First-principles data

crystal & symmetry & case & method & remark & result \\
\hline
CoGaNi$_2$O$_6$ & #146 & - & DFT-r2SCAN & - & V/N 9.0 Å³/atom \\
chromium diarsenide & #34 & pressure: 5 GPa & DFT-r2SCAN & - & cell length a 5.357 angstrom; cell length b 6.265 angstrom; c-axis length 3.023 angstrom; density 6.606 g/cc; mean nearest-neighbor separation 2.433 angstrom; smallest first-neighbour distance of arsenic 2.421 angstrom \\
Ta2Ni2Au & P4/mbm & - & SevenNet-l3i5 (machine-learned potential) & without LO-TO splitting & highest-frequency Γ mode without LO–TO splitting 299 cm⁻¹ \\
CoNi$_2$Sn & #216 & - & DFT-PBEsol & - & cell length a 5.839 angstrom; density 9.842 g/cc; mean nearest-neighbor separation 2.528 angstrom \\
ordered Ga$_{0.6}$Al$_{0.4}$As & #119 & +3% uniaxial deformation along [100] & DFT-PBEsol & - & electron effective mass 0.06 m_0 \\
Br$_2$Cl$_2$KY & #160 & - & HSE06@PBE & - & calculated direct band gap 5.659 eV \\
ordered GaTe$_{0.5}$Se$_{0.25}$S$_{0.25}$ & #160 & - & rVV10 & - & C$_{33}$ 35.59 GPa; C$_{44}$ 10.20 GPa; Poisson's ratio from the Hill-averaged bulk and shear moduli 0.262 \\
LaCoGe & P4/nmm & spins alternating (100) planes & HISS & - & net magnetic moment μ 0.04 Bohr magnetons per atom \\